DFT results

Compound; Case; Functional; Remark; Result
boron interstitial at the coincident-site interface joining NiAl(110) to the O-terminated α-quartz-type SiO₂(0001) face; one solute atom per 1.74 nm², with SiO₂ strained 2.9% and 0.8% to fit a 15:8 surface-cell match at 30° rotation; RPBE; "the same calculation in r2SCAN missed its lab check; an idealized interface, with no sites tried inside the SiO2; the partner has distorted; may depend strongly on the coverage; on the faces it's nearly two separate defects; the fracture surfaces are metastable; the conductor would break within itself first; the bare oxygen-rich face may have a lower form"; Rice-Wang change in the work of separation per solute atom (negative if embrittling) (solute on the NiAl fracture surface) 0.32 eV
Ta substituting for Si at the (113) twin boundary in C54 TiSi2; one solute atom per 0.72 nm², with a the shortest axis and c the longest; DFT-r2SCAN; "not checked against measurements; the fracture surfaces are metastable"; "Rice-Wang change in the work of separation per solute atom (negative if embrittling) (solute left where the cleavage finds it) 1.00 eV; change in the work of separation per area (solute left where the cleavage finds it) 0.22 J/m²; free-surface segregation energy from a substitutional site in bulk TiSi2 (negative if bound) (solute left where the cleavage finds it) -1.02 eV"
Pb at the Mo(001)/TiN(001) coincidence interface; one solute atom per 0.79 nm², with TiN strained -0.7% and -0.7% to fit a 8:9 surface-cell match at 45° rotation; RPBE; "the same calculation in r2SCAN missed its lab check; an idealized interface, with no sites tried inside the TiN"; Rice-Wang change in the work of separation per solute atom (negative if embrittling) (solute on the Mo fracture surface) -2.39 eV
Mg at the Σ11 (332)[1-10] symmetric tilt grain boundary in fcc Al; one solute atom per 1.12 nm²; DFT-PBEsol; only its sign in r2SCAN was checked against measurements; Rice-Wang change in the work of separation per solute atom (negative if embrittling) (solute left where the cleavage finds it) -0.05 eV
Si substituted for Al at the metastable coincidence heterointerface between Al-terminated (001)-oriented θ-CuAl₂ and Ta-terminated (0001)-oriented WC-prototype TaN; one solute atom per 1.08 nm², with TaN strained 0.1% and -3.7% to fit a 3:15 surface-cell match at 15° rotation; DFT-r2SCAN; "this method missed its lab check; an idealized interface, with no sites tried inside the TaN; the clean interface may be only metastable; the fracture surfaces are metastable; the host has moments that may be an artifact; the conductor would break within itself first"; "Rice-Wang change in the work of separation per solute atom (negative if embrittling) (solute on the TaN fracture surface) -0.73 eV; change in the work of separation per area (solute on the TaN fracture surface) -0.11 J/m²"
Ti substituted at Ni sites of the NiAl/bcc Ta (110)/(110) coincidence interface; solute coverage 1 atom per 0.70 nm², 2:3 coincidence cell, 0° rotation, Ta strained 0.1% and 0.1%; RPBE; "the same calculation in r2SCAN missed its lab check; an idealized interface, with no sites tried inside the Ta; the conductor would break within itself first"; Rice-Wang change in the work of separation per solute atom (negative if embrittling) (solute on the NiAl fracture surface) 0.10 eV
Ni segregated to the coincidence interface between Mo(110) and body-centered cubic Ta(110); solute coverage 1 atom per 0.63 nm², 9:8 coincidence cell, 19.5° rotation, Ta strained 1.1% and 1.1%; RPBE; "the same calculation in r2SCAN missed its lab check; an idealized interface, with no sites tried inside the Ta; an atom of the conductor has entered the other material"; Rice-Wang change in the work of separation per solute atom (negative if embrittling) (solute on the Mo fracture surface) -0.45 eV
Nb at the coincidence interface of Cu(111) with bcc Ta(110); one solute atom per 0.78 nm², matched at 14:10 surface cells, rotated by 10.2°, Ta strained by 3.1% and -2.7%; DFT-PBEsol; "the same calculation in r2SCAN missed its lab check; an idealized interface, with no sites tried inside the Ta; the conductor would break within itself first"; Rice-Wang change in the work of separation per solute atom (negative if embrittling) (solute on the Ta fracture surface) 1.11 eV
bcc Mo Σ11 (113)[11̄0] symmetric tilt grain boundary containing Mg; A = 0.99 nm² per solute; DFT-r2SCAN; only its sign was checked against measurements; "Rice-Wang change in the work of separation per solute atom (negative if embrittling) (solute at its most stable site on either fracture surface) -0.79 eV; change in the work of separation per area (solute at its most stable site on either fracture surface) -0.13 J/m²"
grain-boundary Ru in bcc W, S3 (111)[11̄0] symmetric tilt boundary; A = 0.70 nm² per solute; DFT-PBEsol; only its sign in r2SCAN was checked against measurements; Rice-Wang change in the work of separation per solute atom (negative if embrittling) (solute at its most stable site on either fracture surface) 0.00 eV
W substituting for Si at the Σ5 (310)[001] symmetric tilt grain boundary in fluorite NiSi2; one solute atom per 0.92 nm²; RPBE; "not checked against measurements; may depend strongly on the coverage; the fracture surfaces are metastable; the cut leaves faces that lie above the crystal's plain ones"; Rice-Wang change in the work of separation per solute atom (negative if embrittling) (solute at its most stable site on either fracture surface) 0.62 eV
magnesium at the coincidence-lattice interface of iridium (111) with the (0001) face of β-phase Si₃N₄; one solute atom per 1.60 nm², with Si₃N₄ strained 3.2% and 3.2% to fit a 25:3 surface-cell match at 30° rotation; DFT-r2SCAN; "this method missed its lab check; an idealized interface, with no sites tried inside the Si3N4; the fracture surfaces are metastable; includes a transfer of charge that parted faces wouldn't have"; "Rice-Wang change in the work of separation per solute atom (negative if embrittling) (solute on the Si3N4 fracture surface) 0.68 eV; change in the work of separation per area (solute on the Si3N4 fracture surface) 0.07 J/m²"
Σ3 (111)[11̄0] symmetric tilt CSL boundary in CsCl-type RhAl with Rh substituted by Ge; A = 0.61 nm² per solute; DFT-r2SCAN; "not checked against measurements; the fracture surfaces are metastable"; "Rice-Wang change in the work of separation per solute atom (negative if embrittling) (solute at its most stable site on either fracture surface) -1.80 eV; change in the work of separation per area (solute at its most stable site on either fracture surface) -0.47 J/m²; free-surface segregation energy from a substitutional site in bulk RhAl (negative if bound) (solute at its most stable site on either fracture surface) -3.80 eV"
P on the Si site at the coincidence interface between the (110) face of tetragonal MoSi₂ and two graphene layers; solute density one per 0.71 nm², 4:13 coincidence cell, 13.9° rotation, graphene strained by 2.1% and 1.8%; RPBE+D4; "the same calculation in r2SCAN missed its lab check; an idealized interface, with no sites tried inside the graphene"; Rice-Wang change in the work of separation per solute atom (negative if embrittling) (solute on the MoSi2 fracture surface) 0.01 eV
Al substituting for Ti at the Σ3 (112)[1-10] symmetric tilt grain boundary in rock-salt TiN; A = 0.88 nm² per solute; DFT-r2SCAN; not checked against measurements; "Rice-Wang change in the work of separation per solute atom (negative if embrittling) (solute at its most stable site on either fracture surface) -0.13 eV; change in the work of separation per area (solute at its most stable site on either fracture surface) -0.02 J/m²; free-surface segregation energy from a substitutional site in bulk TiN (negative if bound) (solute at its most stable site on either fracture surface) -0.21 eV"
Co substituting for Al at the coincidence interface of NiAl(110) with Ta-terminated WC-type TaN(0001); one solute atom per 1.51 nm², with TaN strained 1.5% and -0.6% to fit a 13:20 surface-cell match at 16.1° rotation; DFT-r2SCAN; "this method missed its lab check; an idealized interface, with no sites tried inside the TaN; the host has moments that may be an artifact; its electronic state is unsure; the conductor would break within itself first"; "Rice-Wang change in the work of separation per solute atom (negative if embrittling) (solute on the NiAl fracture surface) 0.82 eV; change in the work of separation per area (solute on the NiAl fracture surface) 0.09 J/m²"